Computed values

With r2SCAN, we obtain for Ag3(AsF6)F6 (P-1, triclinic) an elastic constant (C44) of 8.1 GPa, an elastic constant (C55) of 7.6 GPa, an elastic constant (C66) of 18.3 GPa, an elastic constant (C14) of 1.0 GPa, an elastic constant (C15) of -3.1 GPa and an elastic constant (C16) of 0.3 GPa.